DFT results

Within DFT-PBEsol, SnAg5 in C2 is found to have a density of states within about 0.2 eV of the Fermi energy of 0.273 states/eV per atom. AlScBeSe4 in I-4 was studied in BEEF-vdW, where its elastic-constant Debye temperature TD equals 238.1 K. Within DFT (r2SCAN), HgMn4S2Te3 in R3m (on the lattice of HgZn4S2Te3) is found to have an average distance from each atom to its closest neighbor of 2.505 Å and a mean distance between the manganese site and the 4 closest atoms of 2.547 Å. TiV2C2 in R-3m was studied in PET-OMAD-S (machine-learned potential), where its bulk modulus K equals 219 GPa. Within DFT (LDA), CdNaKO2 in C2/m is found to have a mean atomic volume of 16.1 A^3/atom. SnSi2 in I-4m2 was studied in WC, where its calculated lowest direct band-gap energy E_dir equals 0.261 eV. Within PET-OMat-S (machine-learned potential), Sc2Ag3 in I4/mmm (at 5 GPa) (remark: without LO-TO splitting) is found to have a top zone-centre optical mode of 228 cm-1. Al2InYN4 in I-4 (+1.5% biaxial strain in the (001) plane) was studied in DFT (r2SCAN), where its lowest zone-center optical phonon frequency (negative if imaginary) equals 174.8 cm-1. L12 AuPd3 was studied in DFT (r2SCAN), where its density of states within about 0.2 eV of the Fermi energy equals 1.190 states/eV per atom, its direction-averaged Drude plasma frequency equals 6.405 eV and its direction-averaged ρλ equals 6.932 10⁻¹⁶ Ω m². Within DFT (r2SCAN), CrNb6 in C2/m (+0.5% uniaxial strain along [100]) is found to have a mean atomic volume of 17.1 A^3/atom. SiSSe in Ima2 (+2% biaxial strain in the (010) plane) was studied in DFT (LDA) (remark: doubtful: it relaxed to a cell whose proportions differ from the given one's by over 8%), where its calculated band gap Eg equals 1.82 eV. Within DFT-PBEsol, elpasolite AlKCs2F6 is found to have a lowest zone-center optical phonon frequency (negative if imaginary) of 68.39 cm-1, a mean κ_lat (T = 300 K) of 1.146 W m-1 K-1 and an average lattice thermal conductivity of the isotopically pure crystal at room temperature of 1.147 W m-1 K-1.